{"formula": "BCo2ScSi", "sg": "I4mm", "case": "(100) face, thickness t = 5.4 Å", "xc": "PBEsol", "electronic density of states near the Fermi level (within about 0.2 eV) [states/eV per atom]": 0.719}
{"formula": "ordered Bi2S0.5Te2.5", "sg": "P1", "xc": "HSE06+D3(BJ)", "theoretical largest gap near EF [eV]": 0.637, "theoretical gap between the highest occupied and lowest unoccupied levels [eV]": 0.637}
{"formula": "C5MoNbW3", "sg": "P3m1", "case": "neutral C vacancy (site 2 of 5), 40 atoms/cell", "xc": "SG4", "electronic density of states near the Fermi level (within about 0.4 eV) [states/eV per atom]": 0.297}
{"formula": "SrMnIrP2", "sg": "I-4m2", "case": "(100) surface, 7.9 Å film", "xc": "PBEsol", "mean nearest-neighbour distance [Å]": 2.432, "z_max − z_min of the slab's atomic positions [Å]": 6.631, "separation of the closest pair of atoms [Å]": 2.216}
{"formula": "GeTe3Ti", "case": "neutral Ti vacancy in a sheet, 30 atoms/cell", "xc": "r2SCAN", "work function Φ [eV]": 5.08}
{"formula": "barium nickel trioxide", "sg": "P63mc", "case": "substitutional Zr on the Ba site, 1 out of 6", "xc": "r2SCAN", "total spin moment ms of the cell [μB]": 2, "maximum spin magnetic moment on a single atom [μB]": 0.636}
{"formula": "CuMoO4", "sg": "Cmcm", "case": "(110) surface, 9.6 Å film", "xc": "HSE03", "remark": "doubtful: the run may have ended in a false, metastable or unconverged electronic or spin state", "electron affinity χ [eV]": 5.08}
{"formula": "GeSi2", "sg": "P21/m", "case": "neutral Ge vacancy (next to 2 Ge and 2 Si), 48 atoms/cell", "xc": "HSE06", "remark": "doubtful", "total spin moment ms of the cell [μB]": 0.250, "maximum spin magnetic moment on a single atom [μB]": 0.046}